Simulation summary

monoclinic H2PRb in P2_1/m
functional: hybrid DFT (HSE06)
calculated band-gap energy: 2.93 eV

tetragonal PdSbTi4 in I422
functional: DFT (r2SCAN)
formation energy from the elements: -0.33 eV per atom

orthorhombic FLi2NSr in Cmcm
functional: DFT (r2SCAN)
high-frequency dielectric constant: 4.27

rhombohedral MgSb2Sn2 in R-3m
functional: a learned potential, quasi-harmonic to first order, on a structure that the potential relaxed and DFT didn't
orientationally averaged coefficient of linear thermal expansion α at 300 K from a machine-learned interatomic potential: 14.3 10⁻⁶/K
mean linear thermal expansion coefficient from 300 to 1000 K predicted by a machine-learning potential: 14.7 10⁻⁶/K
thermodynamic Grüneisen parameter at 300 K computed with a machine-learned interatomic potential: 1.35
constant-volume temperature derivative of pressure at 300 K from a machine-learned force field: 1.97 MPa/K
lattice thermal expansion coefficient (1/a)(da/dT) at 300 K with an ML potential: 13.3 10⁻⁶/K
linear thermal expansion coefficient along the b axis at 300 K from a machine-learned potential: 13.3 10⁻⁶/K

cubic AuMgSc2 in Fm-3m
functional: DFT (PBEsol)
formation energy from the elements: -0.42 eV per atom

cubic CuPd2Sb in Fm-3m
functional: DFT (r2SCAN)
formation energy from the elements: -0.28 eV per atom

tetragonal AgBiBr6Rb2 in I4/m
functional: r²SCAN+rVV10
low-frequency dielectric constant: 10.9

trigonal Pb2Sb2Sr in P-3m1
functional: DFT (r2SCAN)
atomic volume: 36.9 Å3/atom

tetragonal EuTe2 in P4/nmm
functional: r²SCAN+rVV10
crystal density: 7.30 g cm⁻³
signed distance to the hull of all other phases (positive above): -25 meV per atom
cohesive energy per atom: 3.81 eV per atom
DOS at EF: 1.07 per eV per atom

tetragonal BaK2O7Ta2 in I4/mmm
functional: DFT (r2SCAN)
remark: without LO-TO splitting
ω_max(Γ): 818 1/cm

trigonal Fe3SnTi2 in P-3m1
functional: DFT (r2SCAN)
maximum local magnetic moment: 2.55 Bohr magnetons
magnetisation μ0M: 0.60 T
absolute value of the spin polarization at EF: 29 %
energy of the lowest non-ferromagnetic order relative to the ferromagnetic state: 42 meV per magnetic atom

monoclinic Ge2PdPtSe2 in P2_1
functional: r²SCAN, of the electrons alone, at long wavelengths
optical index n: 4.742
birefringence magnitude: 0.123

tetragonal BiCe2N2 in I4/mmm
functional: DFT (r2SCAN)
crystal density: 7.93 g cm⁻³
signed distance to the hull of all other phases (positive above): -121 meV per atom
cohesive energy per atom: 5.44 eV per atom
DOS at EF: 0.23 per eV per atom

monoclinic ordered Ba1.5Sr0.5NF in Cm
functional: DFT (r2SCAN)
high-frequency dielectric constant: 4.86
lowest zone-center optical phonon frequency: 62 1/cm
ω_max(Γ) with LO–TO splitting: 452 1/cm
average frequency of the IR-active modes: 96 1/cm

hexagonal BeNbSi in P6_3/mmc
functional: anisotropic Eliashberg theory in PBEsol
Tc obtained by solving the anisotropic Eliashberg equations: 0.6 K

KTiO2 in R-3m
functional: r²SCAN+rVV10
formation energy from the elements: -2.65 eV per atom